First-principles data

BaMnV2O8 (space group C2/m) was studied in HSE06 hybrid DFT, where its sizes of the largest moments within atomic spheres (Mn) equals 2.57 μB.
La2NiSn2 (space group C2/m) was studied in HSE06 hybrid DFT, where its calculated band gap equals 0.00 eV.